* t-phase (P42/nmc) HfO2(100) capacitor with shorted top and bottom Rh(110) electrodes, 8 cation planes thick, clamped to the polar phase's lattice, pseudocubic indices, fourfold axis in the plane along the polar phase's long axis, fcc Rh strained to fit the film, abrupt single-domain model: r2SCAN+rVV10 (remark: not checked against measurements) algebraically smaller principal strain of the electrode made commensurate with the film (compression negative) -2.7 %, higher principal misfit strain in the electrode fitted to the film (+ tensile, − compressive) -1.0 %
* WZ Al0.75Y0.25N(0001) between (0001)-oriented hafnium plates with no voltage across them, 8 cation planes thick, ordered alloy with zigzag chains of the rarer cation, hcp Hf strained to fit the film, single domain: r2SCAN+rVV10 (remark: not checked against measurements) algebraically smaller principal strain of the electrode made commensurate with the film (compression negative) 1.0 %, higher principal misfit strain in the electrode fitted to the film (+ tensile, − compressive) 5.0 %